r2SCAN predicts that P on the Si site at the Σ11 (113)[1-10] symmetric tilt grain boundary in fluorite NiSi2 (most stable site, one solute atom per 0.72 nm²) has a shortest P-Ni distance from the solute of 2.23 angstrom, a shortest P-Si distance from the solute of 2.24 angstrom, a net atomic charge of the P solute (Bader) of -0.78 e and a Voronoi cell volume of the P solute of 15.9 Å^3.